Computed values

G0W0 from r²SCAN run on C28H2O10N28S4 in P-1 finished: calculated Eg,dir − Eg (G0W0, no excitonic effects) = 0.01 eV
r²SCAN+rVV10 run on HfNbSe4 in P6_3/mmc finished: formation energy from the elements = -1.24 eV atom⁻¹
r²SCAN+U run on F7MoV in Imma finished: volume = 15.5 Å3/atom
PBEsol+DMFT at 600 K with a fixed double counting run on CoPdGe in P-62m, double counting: fixed, bands: pbesol, kelvin: 600 finished: smaller of the magnetic-ion shares of the valence and conduction band edge states in DMFT, taken as 0 when no gap exists or a wide band sets it = 0.00 %
r2SCAN run on LaO6ReTa in P-4n2 finished: maximum local magnetic moment = 1.14 μ_B, μ_0M_s = 0.00 T, energy of the lowest non-ferromagnetic order relative to the ferromagnetic state = -224 meV per magnetic atom
r2SCAN run on BiGaO3 in P3_1 finished: formation energy from the elements = -1.64 eV atom⁻¹
r2SCAN run on AcS2 in P-1 finished: formation energy from the elements = -2.15 eV atom⁻¹
r2SCAN run on PtTi2W in Fm-3m finished: formation energy from the elements = -0.56 eV atom⁻¹